Simulation summary

Formula  Space group  System  Theory  Remark  Work function [eV]
Nb5Mn  P4/mmm  (110) surface, t_film = 9.0 Å  DFT-PBEsol  -  4.47
WMo2Ge4Si2  Fmm2  (010) surface, t_film = 12.1 Å  DFT-HSE06  -  4.66
IrNiSn4  P4/mmm  (101) surface, t_film = 14.5 Å  vdW-DF-C09  -  4.21
YIr2P2  -  (100)-oriented slab, thickness t ≈ 8 Å (ordered-cell indices), Rh substitution at the outermost Ir sites  DFT-r2SCAN  -  4.19
ScTeSe4  C2/m  two-dimensional (2D) nanosheet, 3-layer slab  mBEEF  doubtful: the cells may differ in a second way, such as a distortion that only some of them made, so their differences needn't come from the stated change  6.16
TiPo  P6_3/mmc  (11-20) surface, t_film = 5.6 Å  DFT (LDA)  -  4.01
LiVTiSe4  Cm  (010) surface, 5.2 Å film  DFT-r2SCAN  -  5.45
PtNi3  R-3m  (10-10) surface, t_film = 6.0 Å  HISS  -  4.52
MgNiSi  Pnma  (010) surface, t_film = 4.0 Å  r²SCAN+rVV10  -  3.81
Sc5ZrSb6  C2/m  (010) surface, t_film = 12.3 Å  DFT-r2SCAN  -  3.98
BaAg2Sn2  I4/mmm  (100) surface, t_film = 4.8 Å  DFT-r2SCAN  -  3.60
LaAuSi  P-6m2  (11-20) surface, t_film = 10.8 Å  r²SCAN+D3(BJ)  -  3.68